Within SCAN+rVV10, B6As5Sb (space group Cm, #8) (-1% biaxial strain in the (001) plane) is found to have a me* of 0.29 m_0.

Within LDA, CsGaCl3 (space group Pm-3m, #221) (started as Pm-3m) is found to have a near-Fermi-level density of states (DOS, window half-width ≈ 0.2 eV) of 0.170 states/eV per atom.

Within SOGGA11, C6H8Cl6Cu2N4 (space group P-1, #2) (-1.6% biaxial strain in the (001) plane) (remark: not the ground state) is found to have a largest on-site spin moment of 0.537 μ_B.

La3RuPb (space group Pm-3m, #221) (on the lattice of La3RuSn) was studied in PET-OMAD-S (machine-learned potential), where its Hill-averaged shear modulus GH equals 15.74 GPa, its modulus of elasticity (Hill average) equals 42.99 GPa, its elastic stiffness c11 equals 87.61 GPa, its elastic stiffness c12 equals 36.10 GPa, its elastic stiffness c44 equals 11.19 GPa and its Poisson's ratio (Voigt–Reuss–Hill average) equals 0.365.